First-principles data

At the hybrid DFT (HSE06) level, interstitial H near Si₃N₄ on polar Al₀.₂₅Ga₀.₇₅N faces (5.0 Å into the amorphous Si3N4 from interface 1, the metal face, (0001), of Al0.25Ga0.75N against Si3N4, bonded to 1 N at charge +1, bonded to 1 Si at charge -1) (remark: one site in one model; its depth differs with its charge) shows a net spin moment of the cell at charge +1 of 0.00 Bohr magnetons, a minimum bond length at the H atom (H–N bond), charge state +1 of 1.022 Å and an intrinsic atomic orbital charge, H atom, q = +1 of 0.31 e.